Computed values

* Nb₃TaLi₄O₁₂ in R3, N-on-O substitution, site multiplicity 9, Wyckoff letter b, coordinates 0.01, 0.38, 0.97: r2SCAN with HSE06 band edges zero-phonon line for electron capture in charge state 0 3.06 eV, lattice relaxation energy for electron capture by the 0 charge state 1.24 eV, mean energy of the phonons coupled to electron capture by a center of charge 0 62 meV, lower bound on the Huang–Rhys factor S for electron capture in charge state 0 19.9, classical electron capture barrier for charge state 0 0.67 eV, E_em (radiative e⁻ capture, initial charge 0) 1.82 eV
* 15R-SiC in R3m, B on C's site, site 3a at 0 0 0.05: r2SCAN with HSE06 band edges (remark: further charges may be stable) zero-phonon line for electron capture in charge state 0 1.93 eV, lattice relaxation energy for electron capture by the 0 charge state 0.26 eV, mean energy of the phonons coupled to electron capture by a center of charge 0 91 meV, lower bound on the Huang–Rhys factor S for electron capture in charge state 0 2.8, classical electron capture barrier for charge state 0 2.73 eV, E_em (radiative e⁻ capture, initial charge 0) 1.67 eV
* Dy₂OS₂ in P2₁/c, Mg-on-Dy substitution, Wyckoff 4e, x = 0.08, y = 0.14, z = 0.32: r2SCAN with HSE06 band edges (remark: further charges may be stable) zero-phonon line for electron capture in charge state 0 3.18 eV, lattice relaxation energy for electron capture by the 0 charge state 0.76 eV, mean energy of the phonons coupled to electron capture by a center of charge 0 30 meV, lower bound on the Huang–Rhys factor S for electron capture in charge state 0 25.4, classical electron capture barrier for charge state 0 1.94 eV, E_em (radiative e⁻ capture, initial charge 0) 2.43 eV
* InBr₃ in R3̄, vacant In site: r2SCAN+rVV10 with HSE06 band edges zero-phonon line for electron capture in charge state 0 2.00 eV, lattice relaxation energy for electron capture by the 0 charge state 0.92 eV, E_em (radiative e⁻ capture, initial charge 0) 1.08 eV, emission bandwidth at 300 K for electron capture by a center of charge 0 0.52 eV
* Li₃BS₃ in Pnma, native S interstitial: r2SCAN with HSE06 band edges zero-phonon line for electron capture in charge state +1 3.64 eV, lattice relaxation energy for electron capture by the +1 charge state 0.61 eV, E_em (radiative e⁻ capture, initial charge +1) 3.03 eV, emission bandwidth at 300 K for electron capture by a center of charge +1 0.47 eV
* TlLiHPO₃ in C2, C-on-O substitution, 4c position, (x, y, z) = (0.14, 0.19, 0.27): r2SCAN+rVV10 with HSE06 band edges zero-phonon line for electron capture in charge state 0 2.86 eV, lattice relaxation energy for electron capture by the 0 charge state 1.34 eV, mean energy of the phonons coupled to electron capture by a center of charge 0 48 meV, classical electron capture barrier for charge state 0 0.43 eV, E_em (radiative e⁻ capture, initial charge 0) 1.52 eV, emission bandwidth at 300 K for electron capture by a center of charge 0 0.70 eV
* θ-Al₂O₃, Ti-on-Al substitution, 4i position, fractional coordinates 0.34, 0, 0.18: DFT-HSE06 zero-phonon line for electron capture in charge state +1 3.32 eV, lattice relaxation energy for electron capture by the +1 charge state 1.27 eV, mean energy of the phonons coupled to electron capture by a center of charge +1 95 meV, lower bound on the Huang–Rhys factor S for electron capture in charge state +1 13.3, classical electron capture barrier for charge state +1 0.84 eV, E_em (radiative e⁻ capture, initial charge +1) 2.06 eV
* rocksalt RbH, Cd-on-Rb substitution: r2SCAN+rVV10 with HSE06 band edges zero-phonon transition energy for hole capture by the q = -1 defect 2.56 eV, reorganization energy for hole capture by the q = -1 defect 1.69 eV, mean phonon energy of the q → q + 1 hole-capture transition with q = -1 41 meV, Huang–Rhys factor (lower bound) for hole capture in the -1 charge state 41.3, classical activation energy for non-radiative capture of a hole by the defect with charge -1 0.11 eV, PL peak position for radiative hole capture by the -1 charge state 0.87 eV